DFT results

cubic Ba3Ni4In4 in I-43m was studied in r²SCAN, where its single-crystal elastic constant C11 equals 80.0 GPa, its single-crystal elastic constant C12 equals 43.9 GPa and its single-crystal elastic constant C44 equals 32.1 GPa.

RbZnSbTe3 in Cmcm was studied in HSE06, where its calculated energy band gap equals 0.14 eV.

tetragonal HfTi2Rh in P4/mmm was studied in r²SCAN, where its minimum titanium–rhodium bond distance d_min equals 2.68 Å and its minimum hafnium–titanium bond distance d_min equals 2.96 Å.

Within r²SCAN, monoclinic Nb2CuAs in P2_1/m is found to have an imaginary dielectric function ε_2 (interband only) at 0.5 eV of 78, an imaginary dielectric function ε_2 (interband only) at 0.75 eV of 52, an imaginary dielectric function ε_2 (interband only) at 1 eV of 36, an imaginary dielectric function ε_2 (interband only) at 1.25 eV of 29, an imaginary dielectric function ε_2 (interband only) at 1.5 eV of 27 and an imaginary dielectric function ε_2 (interband only) at 2 eV of 23.

cubic HgPaF6 in Fm-3m was studied in HSE06, where its calculated minimum direct energy gap equals 2.72 eV and its bandgap calculated with spin–orbit coupling (SOC) equals 1.60 eV.

orthorhombic Ca6Ir2Au in Immm was studied in r²SCAN, where its (ρλ)_max (worst transport axis) equals 41.4 ×10⁻¹⁶ Ω m² and its spin polarisation of the current equals 14 %.

Ba3AgZn in C2/m was studied in r²SCAN, where its (ρλ)_max (worst transport axis) equals 85.9 ×10⁻¹⁶ Ω m² and its spin polarisation of the current equals -10 %.

Within r²SCAN, LaCuSiN in P4/nmm is found to have an incompressibility of 131 GPa.

tetragonal Ba8As5S in I-4 was studied in r²SCAN+rVV10, where its formation energy from the elements equals -1.51 eV/atom.

Within r²SCAN, monoclinic Sc8IrAu2 in C2/m is found to have a logarithmic volume derivative of the magnetic moment of 0.24 and a bulk modulus (K) of 88.7 GPa.

orthorhombic MgInVS4 in Imma was studied in r²SCAN, where its density equals 3.61 g/cm3.

triclinic ZnAuF5 in P-1 was studied in r²SCAN, where its hole mass 4° off the a-axis equals 0.98 m0, its hole mass 15° off [111] equals 4.5 m0 and its hole mass 6° off [01−1] equals 11 m0.